Calculated properties

Q: What does rev-vdW-DF2 give for solid Bi(iPr)3 (molecular crystal, space group Pc, 2 formula units per primitive cell) (remark: this method missed its lab check on differences between like compounds; probably too high, as the crystal has no thermal expansion or disorder; the crystal's vibrations may need more k-points)?
A: The sublimation entropy at 298 K and 1 bar is 212 J/(mol K).

Q: What does rev-vdW-DF2 give for the sublimation 1/2 Ba2(C9H19N4)4(s) → BaC18H38N8(g) (C9H19N4 has SMILES CC(=CC(C)=NN(C)C)[N-]N(C)C) (molecular crystal, SG P-1, 1 f.u./primitive cell) (remark: this method missed its lab check on differences between like compounds; probably too high, as the crystal has no thermal expansion or disorder; a very soft mode may overstate the entropy and pressure)?
A: The sublimation entropy at 298 K and 1 bar is 318 J/(mol K).